Calculated properties

ordered Mg₀.₅Zn₀.₅O (P3m1, No. 156) | DFT (PBE) | shear modulus (Hill average): 44.97 GPa | Young's modulus (Hill average): 120.2 GPa | elastic constant C11: 190.7 GPa | elastic constant C12: 100.4 GPa | elastic constant C13: 87.81 GPa
SnSi (Pmma), -3% biaxial strain in the (010) plane | GFN1-xTB (tight binding) | volume: 26.5 Å³ per atom
MnFeCoNi (Pmm2, No. 25), -0.8% uniaxial strain along [100] | DFT (PBEsol) | net magnetic moment: 0.00 μB per atom [lab value: unstrained MnFeCoNi (fcc, Fm-3m): saturation moment per atom = 0.19 μB (as-cast, not at 0 K)]
Mo3CrN4 (P2/m) | SevenNet-0 (machine-learned potential) | shear modulus (Hill average): 131.8 GPa | Young's modulus (Hill average): 350.6 GPa
K₂CuPCl₆ (Fm3̄m, No. 225) | rev-vdW-DF2 | bulk modulus: 38 GPa
LaYAl₂O₆ (I4̄2m, No. 121), -1.5% uniaxial strain along [001] | DFT (PBEsol) | mean transverse strain: 0.482 %
zirconium(III) nitride (ZrN) (P6₃/mmc, No. 194), -0.5% biaxial strain in the (0001) plane | DFT-LDA (remark: doubtful) | mean Fermi velocity: 4.645 10⁵ m/s
ordered CdSe₀.₂₅S₀.₇₅ (P4̄3m, No. 215) | DFT (PBE) | computed band gap: 0.97 eV